Simulation summary

We ran r²SCAN on a neutral zirconium antisite on the tin site (site 1 of 2) in ordered Hf0.5Zr0.5SnO4 in Pm (24 atoms per supercell, pure elements as reference) and found that its formation energy is -6.2 eV. We ran r²SCAN on the neutral gallium vacancy (site 2 of 4) in InGa4AlSb6 in Pm (24 atoms per supercell, pure elements as reference) (remark: doubtful) and found that its formation energy is 2.4 eV. We ran PET-OMat-S (machine-learned potential) on the neutral sulfur vacancy in a sheet of Hf2SnS6 (36 atoms per supercell, pure elements as reference) and found that its formation energy is 1.3 eV. We ran MACE-MPA-0 (machine-learned potential) on a neutral palladium antisite on the selenium site in a sheet of PdSeO3 (40 atoms per supercell, pure elements as reference) (remark: doubtful: it relaxed to a cell whose proportions differ from the given one's by over 8%) and found that its formation energy is 3.6 eV. We ran r2SCAN+rVV10 on the neutral gallium vacancy (site 5 of 6) in ordered In0.25Ga0.75As0.125Sb0.875 in Cm (48 atoms per supercell, pure elements as reference) and found that its formation energy is 2.7 eV. When a neutral Au vacancy (next to 4 Au and 4 Sn) in Ca3Au9Sn2 in C2/m (28-atom cell, from the pure elements) is calculated with SG4 (remark: doubtful: it includes the strain energy of another functional's geometry), the formation energy is 1.0 eV. When the neutral oxygen vacancy (site 2 of 5) in MgCrO4 in C2/m (24 atoms per supercell, pure elements as reference) is calculated with r²SCAN, the formation energy is 3.5 eV. We ran r2SCAN+rVV10 on the neutral nitrogen vacancy (next to 3 Sc and 3 Ti) in Sc3Ti5N8 in R-3m (32 atoms per supercell, pure elements as reference) and found that its formation energy is 4.1 eV.